Computed values

rev-vdW-DF2 gives the reaction PhEt* + O* → cyclo[C(CH2CH2)CHCHCHCHCH]* + OH* on Ru(10-15) (PhEt: ethylbenzene) (remark: this method missed its lab check) an Ea relative to separately adsorbed reactants of 1.52 eV.

rev-vdW-DF2 predicts that the reaction CH2CHCH(CH2)O* + O* → CH2CH(O)CHCH* + OH* on Mo(110) (remark: this method missed its lab check) has an Ea relative to separately adsorbed reactants of 1.23 eV.